First-principles data

Within r²SCAN+U, EuCrO3 (Pnma) is found to have an average volume of europium atoms by Bader partitioning of 14.6 Å3, an average volume of chromium atoms by Bader partitioning of 7.2 Å3 and an average volume of oxygen atoms by Bader partitioning of 11.4 Å3.
NbNi5Cu2 (I4/mmm) was studied in r2SCAN, where its d_NN(Ni–Cu) equals 2.47 Å, its d_NN(Nb–Ni) equals 2.54 Å and its nearest-neighbour Ni–Ni distance equals 2.54 Å.
Ru3FeLa4As4O4 (P-42m) was studied in r2SCAN, where its net magnetization equals 0.051 T and its spin polarisation P(E_F) equals 31 %.
Within r2SCAN, Y2Ir4GeSi3 (P-4m2) is found to have a bandwidth of hyperbolic dispersion of 0.00 eV and an avg. Im ε_inter for λ from 800 to 2500 nm of 31.
Within r2SCAN, Pd5CaSi (P4/mmm) is found to have an interband imaginary permittivity ε″ at 0.5 eV of 11, an interband imaginary permittivity ε″ at 0.75 eV of 25, an interband imaginary permittivity ε″ at 1 eV of 27, an interband imaginary permittivity ε″ at 1.25 eV of 25, an interband imaginary permittivity ε″ at 1.5 eV of 21 and an interband imaginary permittivity ε″ at 2 eV of 21.
NaCeO(AsO4) (C2/c) was studied in r2SCAN, where its calculated direct gap E_g^dir equals 2.34 eV.
LaAu5Ge2 (Immm) was studied in r2SCAN, where its real part of the dielectric function at 633 nm equals -2.6 and its imaginary permittivity ε″ at 633 nm equals 20.
Ga9Pd2Sr3 (Immm) was studied in r2SCAN, where its real part of the dielectric function at 633 nm equals -4.8 and its imaginary permittivity ε″ at 633 nm equals 22.
ZnAu4Sc2La (R-3m) was studied in r2SCAN, where its unscreened free-electron (Drude) plasma energy equals 3.32 eV, its minimum principal-axis bare plasma energy ħω_p,min equals 3.18 eV, its lowest volume plasmon energy E_p equals 11.24 eV, its −ε′/ε″ (633 nm) equals 0.75, its solar absorptance of an opaque sample equals 38 % and its VLT (10 nm film) equals 40 %.
Within r2SCAN, Pd6Sr2GeSb (C2/m) is found to have an avg. Im ε_inter for λ from 800 to 2500 nm of 25.
Cu19Sr19O41 (Cmmm) was studied in r2SCAN, where its magnetization M equals 0.01 μB/atom.
Within r2SCAN, Ir2La3Ge4 (C2/m) is found to have a Ge 4s PDOS per atom integrated over occupied states of 1.3, a barycentre of the filled part of the Ge 4s band referenced to the Fermi energy of -8.73 eV, a Ge 4p PDOS per atom integrated over occupied states of 2.8 and a barycentre of the filled part of the Ge 4p band referenced to the Fermi energy of -2.85 eV.
Within r2SCAN, FeHfGe2 (Pbam) is found to have an average Hf Bader charge of 1.49 e, an average Fe Bader charge of 0.07 e and an average Ge Bader charge of -0.78 e.
Within r2SCAN, NpYLi2F8 (I-4) is found to have an E(VB) − E(VB−1) in the spin channel of the valence-band maximum of 0.03 eV.
AuKCO3 (Ibca) was studied in r2SCAN, where its electron effective mass m_n* (density of states) equals 1.9 m₀, its CB effective density of states at 300 K equals 6.8e+19 per cm³, its energy distance from the lowest conduction band to the next equals 0.17 eV, its hole effective mass m_h* equals 1.2 m₀, its DOS effective mass m*_DOS (holes) equals 4.0 m₀ and its valence-band effective DOS at 300 K equals 2e+20 per cm³.
Within r2SCAN, ZnRh4La2Si3 (P-4m2) is found to have a PDOS(E_F) of lanthanum 5d orbitals per eV per atom of La of 0.90, a PDOS(E_F) of lanthanum 4f orbitals per eV per atom of La of 0.099, a PDOS(E_F) of rhodium 4d orbitals per eV per atom of Rh of 0.49, a PDOS(E_F) of zinc 3d orbitals per eV per atom of Zn of 0.020 and a PDOS(E_F) of silicon 3p orbitals per eV per atom of Si of 0.58.
Within r²SCAN+rVV10 shifted to the HSE06 gap, ThGaInBr6 (P-31c) is found to have a n_⊥c (λ = 589 nm) of 2.11 and a refractive index along the c axis at 589 nm of 2.04.
Within r2SCAN, quaternary Heusler SnRhCoMn (F-43m) (remark: metallic, and in good metals electrons carry most of the heat) is found to have a B/G ratio of 2.22, a longitudinal wave speed c_L of 5.28 km s⁻¹, a shear wave velocity of 2.80 km s⁻¹, an average sound speed v_avg of 3.13 km s⁻¹, a Debye temperature (Θ_D) of 383 K and a glass limit of κ_lat of 1.0 W/(m·K).
Within r²SCAN+rVV10, Ag2TeI4 (I4/m) is found to have a formation energy relative to the convex hull of 22 meV/atom, an E_coh of 2.27 eV atom⁻¹, a mass density of 5.77 g/cm³ and a formation energy with SOC of -0.170 eV atom⁻¹.
Within HSE06, Sr6CoC2N7 (P2_12_12) is found to have a calculated energy band gap of 2.33 eV.
Au2PdMg (P4/mmm) was studied in r2SCAN, where its average volume of magnesium atoms by Bader partitioning equals 5.5 Å3, its average volume of palladium atoms by Bader partitioning equals 18.2 Å3 and its average volume of gold atoms by Bader partitioning equals 20.9 Å3.
Within HSE06, Cu2AgPSe4 (I-42m) is found to have a calculated direct gap E_g^dir of 1.25 eV and a calculated band gap with SOC of 1.22 eV.
Np2MnRb2S6 (C2/m) was studied in r²SCAN+rVV10 shifted to the HSE06 gap, where its RI (λ = 589 nm, ⊥ ab plane) equals 2.15, its refractive index at 589 nm in a direction 34° from the b axis equals 2.59 and its 589 nm refractive index along an indicatrix axis inclined at 34° to a equals 2.79.
Within r²SCAN+U, WV2TlO8 (C2/m) is found to have an absolute value of the spin moment μ_S at the V site (SOC included) of 0.18 μB, an absolute value of the spin moment μ_S at the W site (SOC included) of 0.33 μB and a net spin moment with SOC of 0.98 μB per formula unit.
Within r2SCAN, Pt4PdY (F-43m) is found to have an average volume of yttrium atoms by Bader partitioning of 13.7 Å3, an average volume of palladium atoms by Bader partitioning of 18.2 Å3 and an average volume of platinum atoms by Bader partitioning of 18.2 Å3.
Li2CuTaSe4 (P-42m) was studied in r²SCAN+rVV10, where its E_form equals -0.94 eV atom⁻¹.
Within r2SCAN, Fr2(NO2)(NO3) (Ima2) is found to have a formation energy relative to the convex hull of 9 meV/atom, a mass density of 5.02 g/cm³ and a formation energy with SOC of -0.989 eV atom⁻¹.
Rb6H5Cl (C2/m) was studied in r²SCAN+rVV10, where its energy separation between the two highest valence bands equals 0.05 eV.
Within r2SCAN, In2Zn3Au8 (Cmmm) is found to have an E_form of -0.15 eV atom⁻¹.
Within r²SCAN+rVV10, Fr6Te2Se (Immm) is found to have a formation energy relative to the convex hull of 27 meV/atom, a mass density of 5.37 g/cm³ and a formation energy with SOC of -1.176 eV atom⁻¹.
Within r2SCAN, BiY6P3Se2 (C2/m) is found to have a C46 of -7.4 GPa.
Ca2ZnAl (Fm-3m) was studied in r2SCAN, where its PDOS(E_F) of calcium 3d orbitals per eV per atom of Ca equals 0.42, its PDOS(E_F) of zinc 3d orbitals per eV per atom of Zn equals 0.008 and its PDOS(E_F) of aluminum 3p orbitals per eV per atom of Al equals 0.89.